Relaxed structures from a DFT study of AsH3 adsorbed on aminated monoclinic HfO2(001), with 3.8 bridging NH2 and 3.8 bridging OH per nm²

They can include metastable forms and reference structures, such as a clean host or a free molecule. Learned potentials proposed many of the starting structures, and made any amorphous part.

A slab (AsH27Hf32N8O64), relaxed in r2SCAN+rVV10 with the first 40 atoms held:
132
Lattice="10.179 0 0 0 10.3684 0 0 0 29" pbc="T T F"
H 4.284 1.05 5.001
H 9.373 1.047 5
H 4.287 6.232 5
H 9.374 6.232 5.001
H 3.098 2.048 5.49
H 8.188 2.046 5.488
H 3.101 7.231 5.486
H 8.187 7.23 5.488
N 3.767 1.36 5.815
N 8.857 1.359 5.814
N 3.769 6.543 5.813
N 8.856 6.543 5.814
O 4.429 3.962 6.258
O 9.518 3.962 6.258
O 4.428 9.146 6.258
O 9.518 9.146 6.258
H 0.518 0.019 6.366
H 5.608 0.019 6.365
H 0.519 5.203 6.365
H 5.607 5.203 6.369
O 1.145 0.739 6.639
O 6.234 0.739 6.64
O 1.146 5.925 6.638
O 6.234 5.923 6.642
Hf 2.993 4.974 7.156
Hf 8.082 4.974 7.157
Hf 2.992 10.159 7.157
Hf 8.082 10.158 7.157
Hf 5.071 2.413 7.383
Hf 10.161 2.412 7.382
Hf 5.071 7.597 7.383
Hf 10.16 7.596 7.383
O 1.775 3.385 7.637
O 6.864 3.384 7.637
O 1.775 8.568 7.637
O 6.864 8.569 7.637
O 3.574 1.24 8.471
O 8.664 1.239 8.471
O 3.574 6.424 8.47
O 8.663 6.423 8.471
O 4.038 3.897 8.774
O 9.128 3.897 8.774
O 4.038 9.082 8.775
O 9.128 9.081 8.775
O 0.782 1.69 9.327
O 5.872 1.689 9.328
O 0.782 6.874 9.328
O 5.872 6.874 9.328
Hf 2.464 2.776 9.657
Hf 7.553 2.776 9.657
Hf 2.464 7.96 9.656
Hf 7.553 7.96 9.658
Hf 4.698 0.223 10.111
Hf 9.787 0.223 10.11
Hf 4.698 5.407 10.11
Hf 9.787 5.407 10.11
O 1.319 4.298 10.369
O 6.409 4.298 10.37
O 1.321 9.485 10.367
O 6.41 9.483 10.371
O 3.128 1.333 11.047
O 8.217 1.333 11.047
O 3.128 6.517 11.046
O 8.217 6.518 11.047
O 3.624 3.839 11.331
O 8.713 3.839 11.331
O 3.626 9.024 11.331
O 8.714 9.024 11.333
O 0.34 0.869 12.015
O 5.43 0.87 12.016
O 0.339 6.052 12.014
O 5.43 6.054 12.014
Hf 2.056 4.949 12.267
Hf 7.146 4.949 12.27
Hf 2.056 10.132 12.269
Hf 7.148 10.134 12.271
Hf 4.286 2.401 12.722
Hf 9.376 2.402 12.721
Hf 4.29 7.588 12.72
Hf 9.377 7.586 12.722
O 0.892 3.468 13.035
O 5.978 3.469 13.036
O 0.898 8.643 13.025
O 5.985 8.652 13.036
O 2.706 1.277 13.613
O 7.799 1.279 13.613
O 2.713 6.461 13.609
O 7.798 6.462 13.613
O 3.186 3.939 13.901
O 8.276 3.94 13.9
O 3.19 9.124 13.901
O 8.28 9.127 13.907
O 4.956 1.819 14.755
O 10.05 1.821 14.753
O 4.965 7.002 14.753
O 10.054 6.997 14.751
Hf 1.677 2.76 14.986
Hf 6.765 2.759 14.987
Hf 1.682 7.936 14.981
Hf 6.77 7.944 14.989
Hf 3.75 0.211 15.228
Hf 8.839 0.221 15.235
Hf 3.755 5.397 15.224
Hf 8.84 5.396 15.228
O 0.526 4.454 15.693
O 5.615 4.455 15.694
O 0.528 9.629 15.662
O 5.612 9.636 15.692
H 1.149 5.173 15.985
H 6.237 5.172 15.99
H 1.147 10.346 15.963
H 6.233 10.358 15.982
O 2.309 1.221 16.14
O 7.385 1.221 16.135
O 2.318 6.404 16.137
O 7.408 6.412 16.141
N 2.986 3.821 16.557
N 8.069 3.82 16.556
N 2.977 9.005 16.559
N 8.074 9.011 16.566
H 3.65 3.128 16.883
H 8.729 3.122 16.881
H 3.641 8.313 16.886
H 8.735 8.315 16.889
H 2.476 4.141 17.372
H 7.548 4.123 17.371
H 2.456 9.313 17.372
H 7.55 9.315 17.378
H 9.83 0.757 17.779
H 0.519 2.75 18.013
As 0.523 1.458 18.808
H 9.465 1.885 19.588

A slab (AsH27Hf32N8O64), relaxed in r2SCAN+rVV10 with the first 40 atoms held:
132
Lattice="10.179 0 0 0 10.3684 0 0 0 29" pbc="T T F"
H 4.284 1.05 5.001
H 9.373 1.047 5
H 4.287 6.232 5
H 9.374 6.232 5.001
H 3.098 2.048 5.49
H 8.188 2.046 5.488
H 3.101 7.231 5.486
H 8.187 7.23 5.488
N 3.767 1.36 5.815
N 8.857 1.359 5.814
N 3.769 6.543 5.813
N 8.856 6.543 5.814
O 4.429 3.962 6.258
O 9.518 3.962 6.258
O 4.428 9.146 6.258
O 9.518 9.146 6.258
H 0.518 0.019 6.366
H 5.608 0.019 6.365
H 0.519 5.203 6.365
H 5.607 5.203 6.369
O 1.145 0.739 6.639
O 6.234 0.739 6.64
O 1.146 5.925 6.638
O 6.234 5.923 6.642
Hf 2.993 4.974 7.156
Hf 8.082 4.974 7.157
Hf 2.992 10.159 7.157
Hf 8.082 10.158 7.157
Hf 5.071 2.413 7.383
Hf 10.161 2.412 7.382
Hf 5.071 7.597 7.383
Hf 10.16 7.596 7.383
O 1.775 3.385 7.637
O 6.864 3.384 7.637
O 1.775 8.568 7.637
O 6.864 8.569 7.637
O 3.574 1.24 8.471
O 8.664 1.239 8.471
O 3.574 6.424 8.47
O 8.663 6.423 8.471
O 4.038 3.897 8.774
O 9.128 3.897 8.774
O 4.039 9.082 8.774
O 9.127 9.081 8.775
O 0.782 1.69 9.327
O 5.872 1.689 9.328
O 0.782 6.874 9.328
O 5.872 6.874 9.328
Hf 2.464 2.776 9.657
Hf 7.553 2.776 9.657
Hf 2.464 7.96 9.656
Hf 7.553 7.96 9.658
Hf 4.698 0.223 10.111
Hf 9.788 0.223 10.11
Hf 4.698 5.407 10.11
Hf 9.787 5.407 10.11
O 1.319 4.299 10.369
O 6.408 4.298 10.37
O 1.321 9.486 10.367
O 6.409 9.483 10.371
O 3.128 1.333 11.048
O 8.217 1.333 11.047
O 3.128 6.517 11.046
O 8.217 6.518 11.047
O 3.624 3.839 11.332
O 8.713 3.84 11.331
O 3.626 9.024 11.331
O 8.714 9.024 11.333
O 0.34 0.869 12.015
O 5.43 0.871 12.016
O 0.339 6.051 12.014
O 5.43 6.055 12.013
Hf 2.056 4.949 12.267
Hf 7.146 4.949 12.27
Hf 2.056 10.132 12.268
Hf 7.148 10.135 12.271
Hf 4.286 2.401 12.723
Hf 9.376 2.402 12.721
Hf 4.29 7.588 12.72
Hf 9.377 7.586 12.721
O 0.892 3.468 13.034
O 5.978 3.47 13.038
O 0.899 8.641 13.023
O 5.984 8.653 13.036
O 2.706 1.277 13.614
O 7.798 1.279 13.613
O 2.713 6.461 13.609
O 7.797 6.463 13.613
O 3.186 3.939 13.902
O 8.276 3.94 13.901
O 3.19 9.124 13.9
O 8.28 9.126 13.907
O 10.05 1.821 14.75
O 10.054 6.997 14.75
O 4.957 1.819 14.757
O 4.965 7.002 14.753
Hf 1.676 2.761 14.985
Hf 6.765 2.76 14.988
Hf 1.683 7.935 14.979
Hf 6.77 7.945 14.989
Hf 3.749 0.211 15.229
Hf 8.84 0.219 15.234
Hf 3.754 5.396 15.225
Hf 8.839 5.398 15.227
O 0.523 4.451 15.693
O 5.614 4.454 15.698
O 0.528 9.629 15.655
O 5.611 9.636 15.693
H 1.145 5.17 15.987
H 6.236 5.173 15.991
H 1.146 10.344 15.959
H 6.232 10.358 15.984
O 2.308 1.224 16.141
O 7.387 1.222 16.136
O 2.318 6.404 16.137
O 7.407 6.414 16.141
N 2.982 3.822 16.559
N 8.07 3.824 16.558
N 2.975 9.006 16.558
N 8.076 9.013 16.567
H 3.644 3.129 16.887
H 8.74 3.137 16.886
H 3.638 8.313 16.885
H 8.736 8.315 16.89
H 2.466 4.142 17.37
H 7.549 4.129 17.372
H 2.446 9.308 17.37
H 7.55 9.314 17.379
H 9.758 1.308 17.563
As 0.507 1.041 18.739
H 1.045 2.457 18.682
H 9.586 1.445 19.712

A slab (AsH27Hf32N8O64), relaxed in r2SCAN+rVV10 with the first 40 atoms held:
132
Lattice="10.179 0 0 0 10.3684 0 0 0 29" pbc="T T F"
H 4.284 1.05 5.001
H 9.373 1.047 5
H 4.287 6.232 5
H 9.374 6.232 5.001
H 3.098 2.048 5.49
H 8.188 2.046 5.488
H 3.101 7.231 5.486
H 8.187 7.23 5.488
N 3.767 1.36 5.815
N 8.857 1.359 5.814
N 3.769 6.543 5.813
N 8.856 6.543 5.814
O 4.429 3.962 6.258
O 9.518 3.962 6.258
O 4.428 9.146 6.258
O 9.518 9.146 6.258
H 0.518 0.019 6.366
H 5.608 0.019 6.365
H 0.519 5.203 6.365
H 5.607 5.203 6.369
O 1.145 0.739 6.639
O 6.234 0.739 6.64
O 1.146 5.925 6.638
O 6.234 5.923 6.642
Hf 2.993 4.974 7.156
Hf 8.082 4.974 7.157
Hf 2.992 10.159 7.157
Hf 8.082 10.158 7.157
Hf 5.071 2.413 7.383
Hf 10.161 2.412 7.382
Hf 5.071 7.597 7.383
Hf 10.16 7.596 7.383
O 1.775 3.385 7.637
O 6.864 3.384 7.637
O 1.775 8.568 7.637
O 6.864 8.569 7.637
O 3.574 1.24 8.471
O 8.664 1.239 8.471
O 3.574 6.424 8.47
O 8.663 6.423 8.471
O 4.039 3.897 8.773
O 9.128 3.897 8.773
O 4.04 9.082 8.774
O 9.126 9.081 8.777
O 0.781 1.692 9.328
O 5.873 1.689 9.329
O 0.781 6.875 9.328
O 5.871 6.875 9.328
Hf 2.465 2.775 9.655
Hf 7.554 2.776 9.657
Hf 2.464 7.96 9.655
Hf 7.551 7.962 9.659
Hf 4.702 0.221 10.112
Hf 9.787 0.223 10.11
Hf 4.697 5.407 10.108
Hf 9.785 5.407 10.109
O 1.319 4.3 10.365
O 6.408 4.298 10.368
O 1.324 9.489 10.361
O 6.412 9.484 10.377
O 3.13 1.332 11.047
O 3.128 6.517 11.044
O 8.216 6.52 11.047
O 8.216 1.333 11.051
O 3.622 3.839 11.328
O 8.712 3.839 11.328
O 3.628 9.023 11.328
O 8.715 9.028 11.34
O 0.34 0.866 12.014
O 5.431 0.868 12.021
O 0.334 6.048 12.014
O 5.431 6.055 12.01
Hf 2.053 4.949 12.263
Hf 7.146 4.949 12.266
Hf 2.055 10.129 12.264
Hf 7.155 10.138 12.284
Hf 4.279 2.398 12.718
Hf 9.374 2.398 12.721
Hf 4.295 7.587 12.717
Hf 9.376 7.589 12.723
O 0.89 3.468 13.032
O 5.97 3.472 13.034
O 0.911 8.623 13.004
O 5.993 8.649 13.036
O 2.699 1.274 13.612
O 7.799 1.284 13.626
O 2.72 6.457 13.605
O 7.795 6.465 13.612
O 3.182 3.937 13.898
O 8.271 3.942 13.894
O 3.194 9.122 13.895
O 8.289 9.138 13.931
O 10.045 1.826 14.742
O 10.061 6.986 14.741
O 4.938 1.824 14.751
O 4.968 6.997 14.75
Hf 1.676 2.755 14.98
Hf 6.75 2.759 14.977
Hf 1.69 7.92 14.963
Hf 6.771 7.949 14.987
Hf 3.744 0.207 15.225
Hf 3.757 5.39 15.222
Hf 8.838 5.398 15.219
Hf 8.839 0.241 15.284
O 0.537 9.605 15.612
O 0.519 4.443 15.698
O 5.614 4.455 15.707
O 5.602 9.632 15.687
H 1.15 10.321 15.922
H 1.145 5.161 15.986
H 6.239 5.172 15.995
H 6.223 10.366 15.966
O 2.295 1.211 16.141
O 7.322 1.215 16.132
O 2.32 6.393 16.135
O 7.414 6.414 16.142
N 8.072 3.811 16.54
N 2.983 3.809 16.552
N 2.977 8.993 16.55
N 8.062 9.007 16.59
H 8.765 3.127 16.822
H 3.649 3.116 16.875
H 3.643 8.302 16.874
H 8.709 8.295 16.909
H 2.47 4.124 17.368
H 7.567 4.085 17.375
H 2.446 9.287 17.362
H 7.51 9.282 17.395
As 9.927 1.053 18.142
H 0.403 2.309 18.677
H 0.722 0.127 18.831
H 8.895 0.99 19.247
